Computed values

orthorhombic LiO$_3$ (lithium ozonide) [Imm2, orthorhombic] was studied in r²SCAN and HSE06 (remark: signs depend on the cell's orientation), where its piezoelectric strain coefficient d$_{15}$ equals 5.5 pC/N, its piezoelectric strain coefficient d$_{24}$ equals -15.9 pC/N, its piezoelectric strain coefficient d$_{31}$ equals 2.5 pC/N, its piezoelectric strain coefficient d$_{32}$ equals 1.0 pC/N and its piezoelectric strain coefficient d$_{33}$ equals -2.5 pC/N. orthorhombic CuGaS$_2$ (copper gallium disulfide) [Pmn2$_1$, orthorhombic] was studied in r²SCAN with spin–orbit coupling (remark: The undoped crystal's own electrons and holes change the coefficient by 10 μV/K or more up to 10¹⁹ per cm³ at 300 K, up to 10²⁰ at 600 K and up to 10²⁰ at 900 K, and the second set's often at heavier doping and lower temperature too. Those values, of which some even have their sign reversed, hang on the gap, and on giving electrons and holes the same relaxation time. r2SCAN can close a real gap. HSE06 gives these bands a gap of 0.73 eV), where its S (undoped, τ ∝ 1/DOS, 300 K) equals -73 uV/K, its S (undoped, τ ∝ 1/DOS, 600 K) equals -64 uV/K and its S (undoped, τ ∝ 1/DOS, 900 K) equals -57 uV/K. trigonal NiGa$_2$Se$_4$ [P$\bar{3}$m1, trigonal] was studied in r²SCAN+rVV10, where its vibrational free energy at 50 K equals 30 meV atom⁻¹, its vibrational free energy at 100 K equals 26 meV atom⁻¹, its vibrational free energy at 200 K equals 6 meV atom⁻¹, its vibrational free energy at 298 K equals -25 meV atom⁻¹, its vibrational free energy at 600 K equals -162 meV atom⁻¹ and its vibrational free energy at 1000 K equals -403 meV atom⁻¹. chalcopyrite beryllium silicon nitride (at 600 K) was studied in DFT (r2SCAN), where its κ$_L$ along a in a single 100 nm grain equals 41 W/(m·K), its lattice thermal conductivity along the b axis within a single 100 nm grain equals 41 W/(m·K) and its c-axis lattice thermal conductivity of a single 100 nm grain equals 46 W/(m·K). Within r²SCAN with spin–orbit coupling, holes in rock-salt RbH [Fm-3m] is found to have a thermopower at room temperature for a doping level of 1e+18 cm⁻³ of 639 uV/K, a thermopower at room temperature for a doping level of 1e+19 cm⁻³ of 441 uV/K, a thermopower at room temperature for a doping level of 1e+20 cm⁻³ of 248 uV/K and a thermopower at room temperature for a doping level of 1e+21 cm⁻³ of 93 uV/K. monoclinic KCr$_5$S$_8$ [C2/m, monoclinic] was studied in DFT (r2SCAN) (remark: without LO-TO splitting), where its maximum zone-center phonon frequency (no LO-TO splitting) equals 381 cm-1. Within HSE06 with spin–orbit coupling, n-type carriers in beta-BaZn$_2$As$_2$ is found to have a thermopower at 900 K for a doping level of 1e+18 cm⁻³ of -81 uV/K, a thermopower at 900 K for a doping level of 1e+19 cm⁻³ of -200 uV/K and a thermopower at 900 K for a doping level of 1e+20 cm⁻³ of -131 uV/K. Electrons in SrPtGeO5 [C2/c] was studied in r²SCAN with spin–orbit coupling (remark: The undoped crystal's own electrons and holes change the coefficient by 10 μV/K or more up to 10¹⁸ per cm³ at 600 K and up to 10¹⁹ at 900 K, and the second set's often at heavier doping and lower temperature too. Those values hang on the gap, and on giving electrons and holes the same relaxation time. r2SCAN usually makes a gap too narrow. HSE06 gives these bands a gap of 1.90 eV), where its thermopower at 600 K for a doping level of 1e+18 cm⁻³ equals -372 uV/K, its thermopower at 600 K for a doping level of 1e+19 cm⁻³ equals -395 uV/K, its thermopower at 600 K for a doping level of 1e+20 cm⁻³ equals -211 uV/K and its thermopower at 600 K for a doping level of 1e+21 cm⁻³ equals -73 uV/K. Within DFT (r2SCAN), tetragonal Cu$_2$GaBSe$_4$ [I$\bar{4}$, tetragonal] is found to have an rms displacement of Cu along c at 298 K of 0.116 Å, a u$_{rms}$ of Cu perpendicular to c at 298 K of 0.116 Å, an rms displacement of Ga along c at 298 K of 0.087 Å, a u$_{rms}$ of Ga perpendicular to c at 298 K of 0.092 Å, an rms displacement of B along c at 298 K of 0.086 Å and a u$_{rms}$ of B perpendicular to c at 298 K of 0.088 Å. Within r²SCAN+rVV10, MgSn3Te4 [P4/mmm] is found to have a mean vibrational wavenumber of the Mg sublattice of 132 cm-1, a mean vibrational wavenumber of the Sn sublattice of 76 cm-1 and a mean vibrational wavenumber of the Te sublattice of 84 cm-1. N-type carriers in monoclinic Ba$_2$ZrTaS$_6$ [P2$_1$/c, monoclinic] was studied in HSE06 with spin–orbit coupling, where its thermopower at 600 K for a doping level of 1e+18 cm⁻³ equals -18 uV/K, its thermopower at 600 K for a doping level of 1e+19 cm⁻³ equals -18 uV/K, its thermopower at 600 K for a doping level of 1e+20 cm⁻³ equals -18 uV/K and its thermopower at 600 K for a doping level of 1e+21 cm⁻³ equals -14 uV/K. Within HSE06 with spin–orbit coupling, tetragonal SnSiSe$_4$ [P$\bar{4}$2c, tetragonal] is found to have a n$_i$ at 900 K of 5.2e+16 cm⁻³. tetragonal Hf$_4$GaGe [I422, tetragonal] was studied in PBEsol with spin–orbit coupling, where its a-axis plasma energy equals 3.1 eV and its c-axis plasma frequency equals 4.2 eV. Within r²SCAN with spin–orbit coupling, p-type transport in hexagonal La$_3$MgAlS$_7$ [P6$_3$, hexagonal] is found to have a maximum power factor divided by relaxation time at room temperature of 6.7 ×10¹⁰ W/(m K² s), a maximum power factor divided by relaxation time at 600 K of 17 ×10¹⁰ W/(m K² s) and a maximum power factor divided by relaxation time at 900 K of 23 ×10¹⁰ W/(m K² s). trigonal NaLiSiF$_6$ [P312, trigonal] (at 300 K) was studied in DFT (r2SCAN), where its cubic anharmonicity of the forces at classical thermal amplitudes as a percentage of the harmonic term equals 15, its four-phonon percentage of the total scattering rate of heat-carrying phonons equals 16 and its percent of lattice heat conduction due to interband phonon tunneling equals 12. Within r²SCAN with spin–orbit coupling, holes in BaSn(BO3)2 [R-3] (remark: The holes are so heavy that they may hop rather than move in bands, which the calculation assumes) is found to have a thermopower at room temperature for a doping level of 1e+18 cm⁻³ of 798 uV/K, a thermopower at room temperature for a doping level of 1e+19 cm⁻³ of 600 uV/K, a thermopower at room temperature for a doping level of 1e+20 cm⁻³ of 402 uV/K and a thermopower at room temperature for a doping level of 1e+21 cm⁻³ of 206 uV/K.